## Co₈Nb₃ [C2/m]
PBE results
total magnetic moment per atom: 0.53 μB per atom

## Se₃TaTe₅V [P1]
PBEsol results
total magnetic moment per atom: 0.06 μB per atom

## Ni₃Pd [Pmmn], (1 0 0) surface plane, 4.1-Å-thick slab
LDA results
total magnetic moment per atom: 0.60 μB per atom

## Co₃Fe [Pm3̄m], (1 1 1) surface plane, 8.0-Å-thick slab
LDA (VWN) results
total magnetic moment per atom: 1.84 μB per atom

## CrLiSSe [R3m]
AM05 results
total magnetic moment per atom: 0.75 μB per atom

## rutile vanadium dioxide [P4₂/mnm], (0 0 1) surface plane, 7.0-Å-thick slab
PBE+U results
total magnetic moment per atom: 0.33 μB per atom

## Li6VBr4Cl4 [I4/mmm]
rSCAN results
total magnetic moment per atom: 0.20 μB per atom

## Cu₂ErY [Fm3̄m], (1 1 0) surface plane, 4.8-Å-thick slab
PBEsol results
total magnetic moment per atom: 0.60 μB per atom

## AlCoCu [F4̄3m], (1 1 0) surface plane, 9.7-Å-thick slab
WC results
remark: doubtful: the run may have ended in a false, metastable or unconverged electronic or spin state
total magnetic moment per atom: 0.13 μB per atom

## MgCdCr4Se8 [F-43m]
PBEsol+U results
total magnetic moment per atom: 0.86 μB per atom

## BaMn₂P₂, (101) thin film, approximately 7 Å thick
PBE results
total magnetic moment per atom: 0.85 μB per atom

## GdRbS₂ [R3̄m]
PBEsol results
total magnetic moment per atom: 1.75 μB per atom

## CoZn [P6/mmm], (101̄0) surface plane, 7.1-Å-thick slab
revPBE results
total magnetic moment per atom: 0.69 μB per atom

## Fe3Co4In [Pmmm]
PBE results
total magnetic moment per atom: 1.79 μB per atom

## 2H-barium manganite [P6₃/mmc]
PBE results
total magnetic moment per atom: 0.60 μB per atom

## O'3-sodium nickel oxide, (1 0 0) surface plane, 10.0-Å-thick slab
r²SCAN results
total magnetic moment per atom: 0.25 μB per atom

## MnPtS₂Se₂, 2D sheet
HSEsol results
total magnetic moment per atom: 0.50 μB per atom

## Au₄Fe₃Ni [P2/m]
LDA (VWN) results
total magnetic moment per atom: 1.07 μB per atom

## Br₆CrV, 2D sheet
PBEsol results
total magnetic moment per atom: 0.62 μB per atom

## FeCoB2 [Pmc21], (010) surface, 7.8 Å film
PBEsol results
total magnetic moment per atom: 0.45 μB per atom

## S₆SeSn₂TeV₂ [P3m1]
HSE03 results
total magnetic moment per atom: 0.21 μB per atom

## tetragonal FeTe [P4/nmm]
LDA results
total magnetic moment per atom: 0.97 μB per atom

## CoAl2 [P-3m1], (11-20) surface, 5.5 Å film
BLYP results
total magnetic moment per atom: 0.29 μB per atom

## Co₆Ru [C2/m], (1 0 0) surface plane, 3.9-Å-thick slab
PBEsol results
total magnetic moment per atom: 1.57 μB per atom

## CrN₂Ti [P4/mmm]
r²SCAN results
total magnetic moment per atom: 0.65 μB per atom

## CoMnNi [P3m1], (112̄0) surface plane, 4.9-Å-thick slab
PBEsol results
remark: doubtful
total magnetic moment per atom: 0.62 μB per atom

## VSnS4 [C2/m]
LDA results
total magnetic moment per atom: 0.11 μB per atom

## güggenite (Cu₂MgO₃)
PBE+D3(BJ) results
remark: doubtful
total magnetic moment per atom: 0.00 μB per atom

## iron monoboride [I4₁/amd], (1 1 0) surface plane, 5.1-Å-thick slab
PBEsol results
total magnetic moment per atom: 0.75 μB per atom

## As₂FeLi₂MnO₈ [Pmc2₁]
PBE+U results
remark: not the ground state
total magnetic moment per atom: 0.64 μB per atom

## ClFe₂P [P4mm], 2D sheet, 1-layer slab
rev-vdW-DF2 results
total magnetic moment per atom: 1.13 μB per atom

## CrTaC2 [R-3m], (10-10) surface, 4.4 Å film
PW91 results
total magnetic moment per atom: 0.16 μB per atom